Calculated properties

DFT-r2SCAN predicts that Sc4Ni2RhZn intermetallic (R-3m) has a mean Bader effective charge QB of Sc of 1.51 e, a mean Bader effective charge QB of Ni of -1.45 e, a mean Bader effective charge QB of Rh of -1.95 e and a mean Bader effective charge QB of Zn of -1.18 e.
DFT-r2SCAN gives ScMgFe4 (F-43m) a Sc 3d PDOS per atom integrated over occupied states of 2.1, a DOS-weighted average of E − EF over occupied Sc 3d states of -1.79 eV, a Fe 3d PDOS per atom integrated over occupied states of 6.8 and a DOS-weighted average of E − EF over occupied Fe 3d states of -2.40 eV.
r2SCAN+rVV10 predicts that Ba3HfS5 (I4/mcm) has a V/N of 28.4 Å^3/atom.
DFT-r2SCAN predicts that Mn4ZnAlC2 (manganese zinc aluminum carbide) (P-6m2) has an unsigned quadrupole coupling constant (QCC) of Al of 9.40 MHz, a highest Al NQR frequency of 2.82 MHz, an electric field gradient Vzz at C of 0.44 ×10²¹ V/m² and a ηQ(C) of 0.00.